Simulation summary

rhombohedral Sr2PdZn(11-20) surface in R3m, rhombohedral, 8.8 Å film | GGA-PBEsol | surface energy: 0.66 J/m2